CaO4Tl2 in No. 63 | DFT-r2SCAN | field gradient Vzz (Tl): -26.3 ×10²¹ V/m² | field gradient's asymmetry (Tl): 0.05 | field gradient Vzz (Ca): 3.12 ×10²¹ V/m² | field gradient's asymmetry (Ca): 0.82 | quadrupole coupling size (Ca): 3.08 MHz | highest NQR line (Ca): 0.612 MHz
C10H10Br2Cl4N2O2U in No. 12 | r²SCAN+rVV10 | field gradient Vzz (O): -0.34 ×10²¹ V/m² | field gradient's asymmetry (O): 0.03 | quadrupole coupling size (O): 0.208 MHz | highest NQR line (O): 0.062 MHz | field gradient Vzz (Br): 78.1 ×10²¹ V/m² | field gradient's asymmetry (Br): 0.21
Au6Cu5Ti in No. 71 | DFT-r2SCAN | field gradient Vzz (Ti): 0.92 ×10²¹ V/m² | field gradient's asymmetry (Ti): 0.49 | quadrupole coupling size (Ti): 5.51 MHz | highest NQR line (Ti): 1.15 MHz
Ba2NpO6Pb in No. 12 | r²SCAN+U | field gradient Vzz (Ba): -8.85 ×10²¹ V/m² | field gradient's asymmetry (Ba): 0.73 | quadrupole coupling size (Ba): 50.5 MHz | highest NQR line (Ba): 27.4 MHz | field gradient Vzz (Pb): -4.91 ×10²¹ V/m² | field gradient's asymmetry (Pb): 0.21
InTi4 in No. 71 | DFT-r2SCAN | field gradient Vzz (In): 14.6 ×10²¹ V/m² | field gradient's asymmetry (In): 0.45 | quadrupole coupling size (In): 273 MHz | highest NQR line (In): 44.8 MHz
C11H18F3NO3 in P21/m | r²SCAN+rVV10 | field gradient Vzz (N): 2.58 ×10²¹ V/m² | field gradient's asymmetry (N): 0.84 | quadrupole coupling size (N): 1.27 MHz | highest NQR line (N): 1.22 MHz
Y3Mg3Ir2Pd in P-62m | DFT-r2SCAN | field gradient Vzz (Y): 4.76 ×10²¹ V/m² | field gradient's asymmetry (Y): 0.42 | field gradient Vzz (Mg): -0.71 ×10²¹ V/m² | field gradient's asymmetry (Mg): 0.22 | quadrupole coupling size (Mg): 3.41 MHz | highest NQR line (Mg): 1.01 MHz
Sr5MgAg2 in I4/mcm | DFT-r2SCAN | field gradient Vzz (Mg): -0.38 ×10²¹ V/m² | field gradient's asymmetry (Mg): 0.00 | quadrupole coupling size (Mg): 1.81 MHz | highest NQR line (Mg): 0.544 MHz | field gradient Vzz (Ag): -3.96 ×10²¹ V/m² | field gradient's asymmetry (Ag): 0.46
Al5CaIr in No. 123 | DFT-r2SCAN | field gradient Vzz (Ca): 0.04 ×10²¹ V/m²
In4IrMg in No. 51 | DFT-r2SCAN | field gradient Vzz (Mg): -2.22 ×10²¹ V/m² | field gradient's asymmetry (Mg): 0.33 | quadrupole coupling size (Mg): 10.7 MHz | highest NQR line (Mg): 3.14 MHz
Ga2Hf3N2V in No. 156 | DFT-r2SCAN | field gradient Vzz (V): -0.02 ×10²¹ V/m²
BiOSbSe2 in No. 129 | r²SCAN+rVV10 | field gradient Vzz (Bi): -5.51 ×10²¹ V/m² | field gradient's asymmetry (Bi): 0.00 | quadrupole coupling size (Bi): 56.2 MHz | highest NQR line (Bi): 9.36 MHz | field gradient Vzz (Sb): -12.1 ×10²¹ V/m² | field gradient's asymmetry (Sb): 0.00